[HSE12s] Hf3S2Se2Te2 [C2], sheet, 1 layer: calculated band gap = 1.0 eV
[HSE06] Hf-Ti-Zn compound Hf4TiZn5 [P4/mmm, No. 123], (110) facet, 6.8 Å slab: calculated band gap = 0.0 eV
[HISS+SOC] SrPbSe2 [P4/mmm], (110) surface, 9.2 Å film: calculated band gap = 0.7 eV
[HSE06] calcium cobalt nickel silicide (CaCoNiSi2) [I-4m2, No. 119], (100) facet, 5.8 Å slab: calculated band gap = 0.0 eV
[evGW0@r²SCAN] Ca4Mg4SiGe3 [I4mm, No. 107]: calculated band gap = 0.6 eV
[optB88-vdW] Ca2BiF [P4/nmm]: calculated band gap = 0.7 eV
[HSE06] sodium scandium bromide (Na3ScBr6) [P-31c, No. 163], (0001) facet, 12.9 Å slab: calculated band gap = 5.0 eV
[HISS] Zr3Nb2N5 [C2/m]: calculated band gap = 0.0 eV
[HSE06] zirconium aluminum arsenide (Zr6AlAs2), slab cut parallel to the (10-10) plane, film thickness ~13 Å, plane indexed on the ordered lattice, Hf replacing the outermost Zr atoms: calculated band gap = 0.0 eV
[sX-LDA] MgSb2 [Cmce]: calculated band gap = 0.0 eV
[PBEsol+SOC] CrWCN [P3m1], (11-20) surface, 4.2 Å film: calculated band gap = 0.0 eV
[HSE06] niobium tungsten nickel germanide (Nb3WNi4Ge4) [Pm, No. 6]: calculated band gap = 0.0 eV
[HSEsol] Ca-Mg-In compound Ca3MgIn4 [P4/mmm, No. 123], (110) facet, 13.1 Å slab: calculated band gap = 0.0 eV
[HISS] lutetium silver telluride (LuAgTe2) [P-421m, No. 113]: calculated band gap = 1.7 eV
[HSE06] scandium hafnium nitride (ScHfN2) [P4/mmm, No. 123], (110) facet, 4.5 Å slab: calculated band gap = 0.0 eV
[PBEsol+D3(BJ)] (001)-oriented BaSiTe3 surface [P-1, No. 2], 7.9 Å slab: calculated band gap = 1.2 eV
[HSE12] Pt-Ni-Zn compound PtNiZn3 [C2/c, No. 15], (001) facet, 8.6 Å slab: calculated band gap = 0.0 eV
[r²SCAN] Tl2InWO3F3 [R3, No. 146]: calculated band gap = 3.0 eV
[HSE12] yttrium scandium germanide (YScGe2) [Pmc21, No. 26], (010) facet, 11.1 Å slab: calculated band gap = 0.0 eV
[HSE06] cobalt zinc germanide (Co3Zn2Ge2) [R-3m, No. 166], (0001) facet, 19.3 Å slab: calculated band gap = 0.0 eV
[r²SCAN+rVV10] Hf3TaS2Te3Se3 [Pm]: calculated band gap = 0.0 eV
[HSE06] cesium aluminum selenide (CsAlSe2) [C2/c, No. 15], (001) facet, 11.1 Å slab: calculated band gap = 3.5 eV
[HSE06] Pd-Au-Sn compound Pd4AuSn [C2/m, No. 12], (010) facet, 7.9 Å slab: calculated band gap = 0.0 eV
[r²SCAN] CrB-type titanium monoboride: calculated band gap = 0.0 eV [experimental value: TiB (Pnma): band gap = 0 eV (a metal, no gap)]
[vdW-DF3-opt1] Sr2BiI [R-3m], (11-20) surface, 9.7 Å film: calculated band gap = 0.7 eV
[HISS] gold tin antimonide (AuSn5Sb4) [I4/mmm, No. 139], (100) facet, 6.4 Å slab: calculated band gap = 0.0 eV
[HSEsol] HfZr2N [Cmc21], (100) surface, 8.0 Å film: calculated band gap = 0.0 eV
[HSE06] Au-In-Sn compound Au3In4Sn2 [I-4m2, No. 119]: calculated band gap = 0.0 eV
[r²SCAN-L] aluminum vanadium oxide (Al2VO5) [Cmcm, No. 63], (001) facet, 14.3 Å slab: calculated band gap = 0.0 eV
[HSEsol] CdSnSb2, (110) film, about 14 Å thick, with As for the outermost Sb: calculated band gap = 0.6 eV
[EV93] Ta-Nb-W-Mo compound TaNb2W2Mo, slab cut parallel to the (100) plane, film thickness ~10 Å, plane indexed on the ordered lattice, Ti replacing the outermost Mo atoms: calculated band gap = 0.0 eV
[HSE12s] iron aluminum silicide (Fe5AlSi4) [P4/mmm, No. 123], (110) facet, 7.8 Å slab: calculated band gap = 0.0 eV